Calculated properties

According to DFT (PBE), AlRh in C2/m, No. 12 has a mean bond length between the Rh site and its 12 nearest neighbours of 2.741 Å.